formula, system, method, remark, activation energy from the adsorbed state [eV]
(111)-oriented Si with 100% of its top-layer atoms carrying one OH apiece, "etch step (*Si)3Si(OH) + HBr(g) → (*Si)3SiBr + H2O(g) (HBr replacing OH), lateral cell size: 1.15 nm²", RPBE//r2SCAN+rVV10, r2SCAN+rVV10 missed its lab check on barriers; a higher saddle may lie on the way; the saddle covers only a later part of the step, 0.80